Simulation summary

ordered CsCl0.5Br0.5 (P4/mmm), tellurium-on-bromine substitution (Te_Br), (001)-oriented, in-plane biaxial strain of +1.2%, 1 of 8 sites doped by GGA-PBEsol -> total magnetization of the cell 1 μB, highest spin magnetic moment among all atomic sites 0.331 μB
FeCoB (Fmmm), (110) surface, 7.1 Å film by GGA-PBEsol -> surface energy per unit area 2.99 J/m²
WMoS4 (P-3m1), Bi substituting for Mo, 1 in 8 by HSE (remark: doubtful) -> total magnetization of the cell 1 μB
(001)-oriented beta-iron tetraphosphide surface (C2/c), film thickness 8.2 Å by SevenNet-0 (machine-learned potential) -> surface energy per unit area 0.34 J/m²